First-principles data

Compound, Space group, Functional, Remark, Energy of mixing from InGaSe3 and InAlSe3 in the Cc structure [meV/atom]
In2AlGaSe6, P1, B1WC, doubtful: it includes the strain energy of another functional's geometry, 0.350